{"compound": "BaIn2Te4", "space_group": "Cccm, No. 66", "system": "(021) surface plane", "method": "r2SCAN+rVV10", "remark": "may be polar", "surface energy [J/m²]": 0.5}
{"compound": "VW3", "space_group": "Immm, No. 71", "system": "(112) surface plane", "method": "DFT (r2SCAN)", "surface energy [J/m²]": 3.4}
{"compound": "KNiO4Sb", "space_group": "Cm, No. 8", "system": "(100) surface plane", "method": "r2SCAN+U", "surface energy [J/m²]": 0.4}
{"compound": "SnS2", "space_group": "R-3m", "system": "(0001) surface", "method": "r2SCAN+rVV10", "surface energy [J/m²]": 0.1}
{"compound": "O6SbTiTl", "space_group": "P312, No. 149", "system": "(10-11) surface plane", "method": "DFT (r2SCAN)", "remark": "may be polar", "surface energy [J/m²]": 0.9}
{"compound": "F6FeZr", "space_group": "R-3, No. 148", "system": "(01-12) surface plane", "method": "DFT (r2SCAN)", "remark": "may be polar", "surface energy [J/m²]": 1.0}
{"compound": "Cs2HfTe3", "space_group": "C2/c, No. 15", "system": "(110) surface plane", "method": "DFT (r2SCAN)", "surface energy [J/m²]": 0.2}
{"compound": "Ba3ClInSe4", "space_group": "I4/mcm, No. 140", "system": "(101) surface plane", "method": "DFT (r2SCAN)", "surface energy [J/m²]": 0.4}
{"compound": "GeH3Cl", "space_group": "Cmc21", "system": "(112) surface", "method": "r2SCAN+rVV10", "surface energy [J/m²]": 0.2}
{"compound": "CaCoSi2", "space_group": "Cmcm", "system": "(131) surface, no spin", "method": "DFT (r2SCAN)", "surface energy [J/m²]": 1.2}
{"compound": "As3Si3Ti10", "space_group": "P-62m, No. 189", "system": "(0001) surface plane", "method": "DFT (r2SCAN)", "surface energy [J/m²]": 1.7}
{"compound": "CaIn4Ni", "space_group": "Cmcm, No. 63", "system": "(112) surface plane, no spin", "method": "DFT (r2SCAN)", "surface energy [J/m²]": 0.8}
{"compound": "Ca3Zn", "space_group": "Cmcm, No. 63", "system": "(010) surface plane", "method": "DFT (r2SCAN)", "surface energy [J/m²]": 0.4}
{"compound": "CoCuFe2Pt4", "space_group": "P4mm, No. 99", "system": "(104) surface plane", "method": "DFT (r2SCAN)", "surface energy [J/m²]": 1.8}
{"compound": "AlAs8In7", "space_group": "F-43m, No. 216", "system": "(331) surface plane", "method": "r2SCAN+rVV10", "remark": "may be polar", "surface energy [J/m²]": 0.9}
{"compound": "Ti4SiN3", "space_group": "P63/mmc", "system": "(10-12) surface", "method": "DFT (r2SCAN)", "surface energy [J/m²]": 1.9}
{"compound": "Ga5Mg2", "space_group": "I4/mmm, No. 139", "system": "(101) surface plane", "method": "DFT (r2SCAN)", "surface energy [J/m²]": 0.8}
{"compound": "BaCeO3 (barium cerate)", "space_group": "Pm-3m, No. 221", "system": "(100) surface plane", "method": "DFT (r2SCAN)", "surface energy [J/m²]": 0.8}
{"compound": "AuSbSr2", "space_group": "Fm-3m, No. 225", "system": "(331) surface plane", "method": "r2SCAN+rVV10", "surface energy [J/m²]": 0.7}
{"compound": "ZnRh2O4", "space_group": "Fd-3m", "system": "(211) surface", "method": "r2SCAN+rVV10", "remark": "may be polar", "surface energy [J/m²]": 2.2}
{"compound": "pyrochlore lutetium titanate", "space_group": "Fd-3m, No. 227", "system": "(111) surface plane", "method": "DFT (r2SCAN)", "remark": "may be polar", "surface energy [J/m²]": 1.5}
{"compound": "BaPd2S4", "space_group": "P21/m, No. 11", "system": "(101) surface plane", "method": "DFT (r2SCAN)", "surface energy [J/m²]": 0.3}
{"compound": "PtGe2 (platinum digermanide)", "space_group": "Fm-3m, No. 225", "system": "(211) surface plane", "method": "DFT (r2SCAN)", "surface energy [J/m²]": 0.8}
{"compound": "HgCl2 (mercuric chloride)", "space_group": "Pnma, No. 62", "system": "(011) surface plane", "method": "r2SCAN+rVV10", "surface energy [J/m²]": 0.2}